formula	space group	system	functional	avg. transverse strain εT [%]
In₃ScO₆	R3	-2% uniaxial strain along [11-20]	DFT-LDA	0.763
NiAs-type NiBi	P63/mmc	-2% uniaxial strain along [0001]	r2SCAN meta-GGA	0.744